Calculations on A15 Cr3Pt [Pm-3n, no. 223] (started as P42/mmc) with GGA-PBEsol yield an electronic density of states near the Fermi level (within about 0.2 eV) of 1.480 states/eV per atom and an energy relative to the Pm-3n phase of 0.000 meV per atom.